{"formula": "C on N's site with added H near the interface of pseudomorphic Al0.25Ga0.75N on GaN(0001)", "case": "4.2 Å into the GaN from interface 1, the Ga face, (0001), of GaN against Al0.25Ga0.75N", "xc": "r2SCAN meta-GGA", "remark": "one site in one model; not checked against measurements", "dissociation energy for release of a free H atom, defect charge q = 0 in both initial and final states [eV]": 3.20, "energy cost of removing the bound H as a free atom with the Fermi energy at the valence band edge Ev of GaN [eV]": 3.20, "E_bind(H) (isolated-atom reference, exothermic positive, EF at midgap of GaN) [eV]": 2.43, "binding energy relative to an isolated H atom with the Fermi level at the conduction band minimum of GaN (positive = bound) [eV]": 1.25}
{"formula": "H-decorated P_Si near the (001) Si–HfO2 interface", "case": "8.5 Å into the Si from interface 1, the upper (001) face of Si against HfO2", "xc": "r2SCAN meta-GGA", "remark": "one site in one model; not checked against measurements", "dissociation energy for release of a free H atom, defect charge q = +1 in both initial and final states [eV]": 0.84}
{"formula": "V_Ga + H near the interface of an amorphous HfO2 film on amorphous InGaZnO4", "case": "1.0 Å into the amorphous InGaZnO4 from interface 1", "xc": "HISS", "remark": "one site in one model; includes a wider rearrangement of the stack; not checked against measurements", "dissociation energy for release of a free H atom, defect charge q = 0 in both initial and final states [eV]": 4.29, "dissociation energy for release of a free H atom, defect charge q = -1 in both initial and final states [eV]": 2.44}
{"formula": "H-decorated C_O defect in the near-interface region of a-Al2O3 on bixbyite In2O3(001)", "case": "0.4 Å into the amorphous Al2O3 from interface 1", "xc": "HISS", "remark": "one site in one model; includes a wider rearrangement of the stack; the passivant doesn't stay bonded at the defect; an unsure charge correction; not checked against measurements", "dissociation energy for release of a free H atom, defect charge q = +5 in both initial and final states [eV]": 5.18}
{"formula": "defect complex of C_O and H near the interface of amorphous HfO2 on amorphous InGaZn4O7", "case": "6.2 Å into the amorphous InGaZn4O7 from interface 1", "xc": "r2SCAN meta-GGA", "remark": "one site in one model; includes a wider rearrangement of the stack; an unsure charge correction; not checked against measurements", "dissociation energy for release of a free H atom, defect charge q = +5 in both initial and final states [eV]": 3.52, "dissociation energy for release of a free H atom, defect charge q = +4 in both initial and final states [eV]": 0.84, "binding energy Eb referenced to an isolated H atom, positive for a bound state, for the Fermi level at the valence band maximum of amorphous InGaZn4O7 [eV]": 4.22, "H binding energy with EF at midgap of a-InGaZn4O7 (free-atom reference, positive = bound) [eV]": 3.56, "detachment energy of hydrogen as a free atom when the Fermi level lies at the conduction band edge of amorphous InGaZn4O7 [eV]": 2.90}
{"formula": "Mg on Ga's site with added H near the interface of Si3N4 on the polar faces of GaN", "case": "0.9 Å into the GaN from interface 1, the Ga face, (0001), of GaN against Si3N4", "xc": "r2SCAN meta-GGA", "remark": "one site in one model; its depth differs with its charge; not checked against measurements", "dissociation energy for release of a free H atom, defect charge q = 0 in both initial and final states [eV]": 4.58, "energy cost of removing the bound H as a free atom with the Fermi energy at the valence band edge Ev of GaN [eV]": 4.58, "E_bind(H) (isolated-atom reference, exothermic positive, EF at midgap of GaN) [eV]": 3.96, "binding energy relative to an isolated H atom with the Fermi level at the conduction band minimum of GaN (positive = bound) [eV]": 2.78}
{"formula": "defect complex of N_O and H near the interface of amorphous SiO2 on amorphous InGaZnO4", "case": "6.3 Å into the amorphous InGaZnO4 from interface 2", "xc": "r2SCAN meta-GGA", "remark": "one site in one model; includes a wider rearrangement of the stack; not checked against measurements", "dissociation energy for release of a free H atom, defect charge q = +1 in both initial and final states [eV]": 3.69}
{"formula": "V_O with added H near the a-La2O3/a-SiO2 interface", "case": "2.4 Å into the amorphous La2O3 from interface 1", "xc": "HISS", "remark": "one site in one model; a broken-symmetry spin state; includes a wider rearrangement of the stack; not checked against measurements", "detachment energy of hydrogen as a free atom when the Fermi level lies at the conduction band edge of amorphous La2O3 [eV]": 3.25}
{"formula": "V_S–H complex near the a-Al2O3/1L-MoS2 interface", "case": "1.5 Å into the monolayer MoS2 from interface 1", "xc": "HSE06+D3(BJ)", "remark": "one site in one model; not checked against measurements", "dissociation energy for release of a free H atom, defect charge q = 0 in both initial and final states [eV]": 2.82, "dissociation energy for release of a free H atom, defect charge q = -2 in both initial and final states [eV]": 2.48, "ΔEb (positive if bound) vs. a free H atom, EF = (E_VBM + E_CBM)/2 of monolayer MoS2 [eV]": 2.82, "passivation energy relative to a free H atom (positive for binding), EF at the conduction-band edge of monolayer MoS2 [eV]": 2.79}
{"formula": "an O vacancy with added H near the interface of amorphous HfO2 on amorphous SiO2", "case": "0.8 Å into the amorphous SiO2 from interface 1", "xc": "HSE06 hybrid DFT", "remark": "one site in one model; a nearby site is lower; a lower state of another sort isn't counted; includes a wider rearrangement of the stack; an unsure charge correction; not checked against measurements", "detachment energy of hydrogen as a free atom when the Fermi level lies at the conduction band edge of amorphous HfO2 [eV]": 2.86}
{"formula": "V_O with added H near the a-ZrO2/a-Al2O3 interface", "case": "5.4 Å into the amorphous ZrO2 from interface 1", "xc": "HSE06 hybrid DFT", "remark": "one site in one model; not checked against measurements", "dissociation energy for release of a free H atom, defect charge q = +1 in both initial and final states [eV]": 3.35}
{"formula": "As on Ga's site with added H near the interface of Al2O3 on As-terminated In0.5Ga0.5As(001)", "case": "5.5 Å into the In0.5Ga0.5As from interface 1, the upper As-terminated (001) face of In0.5Ga0.5As against Al2O3", "xc": "HISS", "remark": "one site in one model; the passivant doesn't stay bonded at the defect; not checked against measurements", "dissociation energy for release of a free H atom, defect charge q = +1 in both initial and final states [eV]": 2.08, "energy cost of removing the bound H as a free atom with the Fermi energy at the valence band edge Ev of In0.5Ga0.5As [eV]": 1.86, "E_bind(H) (isolated-atom reference, exothermic positive, EF at midgap of In0.5Ga0.5As) [eV]": 2.08}
{"formula": "C on Ga's site with added H near the interface of Al2O3 on GaN(0001)", "case": "1.3 Å into the GaN from interface 1, the Ga face, (0001), of GaN against Al2O3", "xc": "r2SCAN meta-GGA", "remark": "one site in one model; the passivant doesn't stay bonded at the defect; not checked against measurements", "dissociation energy for release of a free H atom, defect charge q = +1 in both initial and final states [eV]": 2.55}
{"formula": "S on Si's site with added H near the interface of pseudomorphic Si0.75Ge0.25 on Si(001)", "case": "3.4 Å into the Si from interface 1", "xc": "HISS", "remark": "one site in one model; not checked against measurements", "dissociation energy for release of a free H atom, defect charge q = +1 in both initial and final states [eV]": 2.64, "dissociation energy for release of a free H atom, defect charge q = 0 in both initial and final states [eV]": 2.62, "energy cost of removing the bound H as a free atom with the Fermi energy at the valence band edge Ev of Si0.75Ge0.25 [eV]": 2.27, "E_bind(H) (isolated-atom reference, exothermic positive, EF at midgap of Si0.75Ge0.25) [eV]": 2.64, "binding energy relative to an isolated H atom with the Fermi level at the conduction band minimum of Si0.75Ge0.25 (positive = bound) [eV]": 2.62}
{"formula": "V_O–H complex near the a-HfO2/1L-WS2 interface", "case": "1.1 Å into the amorphous HfO2 from interface 1", "xc": "r²SCAN+rVV10", "remark": "one site in one model; not checked against measurements", "dissociation energy for release of a free H atom, defect charge q = +1 in both initial and final states [eV]": 3.77}
{"formula": "an O vacancy with added H near the interface of SiO2 on the polar faces of 4H-SiC", "case": "3.1 Å into the amorphous SiO2 from interface 1, the Si face, (0001), of 4H-SiC against SiO2", "xc": "HISS", "remark": "one site in one model; its rebonding leaves an atom further out short of a bond; not checked against measurements", "energy cost of removing the bound H as a free atom with EF at the conduction band edge of 4H-SiC [eV]": 1.96}
{"formula": "an N dangling bond (backed by two Si) with added H near the interface of Si3N4 on the polar faces of Al0.25Ga0.75N", "case": "3.4 Å into the amorphous Si3N4 from interface 2, the N face, (000-1), of Al0.25Ga0.75N against Si3N4", "xc": "HSE06 hybrid DFT", "remark": "one site in one model; a lower structure may be missing; not checked against measurements", "E_bind(H) (isolated-atom reference, exothermic positive, EF at midgap of Al0.25Ga0.75N) [eV]": 4.41, "binding energy relative to an isolated H atom with the Fermi level at the conduction band minimum of Al0.25Ga0.75N (positive = bound) [eV]": 2.65}
{"formula": "a regular Ge-Ge bond with added H near the interface of nitrided GeO2 on Ge(001)", "case": "1.1 Å into the Ge from interface 2", "xc": "r2SCAN meta-GGA", "remark": "one site in one model; the passivant doesn't stay bonded at the defect; the defect moves or rebonds away from this site; not checked against measurements", "dissociation energy for release of a free H atom, defect charge q = 0 in both initial and final states [eV]": 1.99}
{"formula": "V_N + H near the Al2SiO5/GaN(0001) interface", "case": "0.8 Å into the GaN from interface 2, the N face, (000-1), of GaN against Al2SiO5", "xc": "HISS", "remark": "one site in one model; its depth differs with its charge; not checked against measurements", "dissociation energy for release of a free H atom, defect charge q = -1 in both initial and final states [eV]": 2.85, "dissociation energy for release of a free H atom, defect charge q = -2 in both initial and final states [eV]": 2.89}
{"formula": "SiO2 on strained Si0.75Ge0.25(001), lattice-matched in-plane to Si", "case": "Si dangling bond (backed by two Si and one Ge, a centre of the Pb family) with added H near the interface, 0.9 Å into the Si0.75Ge0.25 from interface 1", "xc": "HSE06 hybrid DFT", "remark": "one site in one model; a lower structure may be missing; this method missed its lab check", "dissociation energy for release of a free H atom, defect charge q = 0 in both initial and final states [eV]": 3.43, "energy cost of removing the bound H as a free atom with the Fermi energy at the valence band edge Ev of Si0.75Ge0.25 [eV]": 3.43, "E_bind(H) (isolated-atom reference, exothermic positive, EF at midgap of Si0.75Ge0.25) [eV]": 3.43, "binding energy relative to an isolated H atom with the Fermi level at the conduction band minimum of Si0.75Ge0.25 (positive = bound) [eV]": 3.08}
{"formula": "V_O with added H near the a-HfO2/a-Al2O3 interface", "case": "5.5 Å into the amorphous HfO2 from interface 1", "xc": "r2SCAN meta-GGA", "remark": "one site in one model; a lower structure may be missing; the passivant doesn't stay bonded at the defect; includes a wider rearrangement of the stack; an unsure charge correction; not checked against measurements", "binding energy Eb referenced to an isolated H atom, positive for a bound state, for the Fermi level at the valence band maximum of amorphous HfO2 [eV]": 4.80, "H binding energy with EF at midgap of a-HfO2 (free-atom reference, positive = bound) [eV]": 2.58}
{"formula": "oxygen vacancy with added hydrogen near the interface between HfO2 and (001) germanium", "case": "0.4 Å into the amorphous HfO2 from interface 1, the upper (001) face of Ge against HfO2", "xc": "HSE06 hybrid DFT", "remark": "one site in one model; includes a wider rearrangement of the stack; the passivant doesn't stay bonded at the defect; not checked against measurements", "dissociation energy for release of a free H atom, defect charge q = -1 in both initial and final states [eV]": 3.09}
{"formula": "oxygen vacancy with added hydrogen near the interface between SiO2 and (001) silicon", "case": "0.5 Å into the amorphous SiO2 from interface 1", "xc": "r2SCAN meta-GGA", "remark": "one site in one model; not checked against measurements", "dissociation energy for release of a free H atom, defect charge q = +1 in both initial and final states [eV]": 4.39, "dissociation energy for release of a free H atom, defect charge q = 0 in both initial and final states [eV]": 1.27, "hydrogen binding energy referenced to the free atom for a Fermi level at the silicon valence band edge (positive when bound) [eV]": 1.95, "H detachment energy to a free atom (electron chemical potential at Si midgap, positive if bound) [eV]": 1.57, "hydrogen binding energy referenced to the free atom for a Fermi level at the silicon conduction band edge (positive when bound) [eV]": 1.28}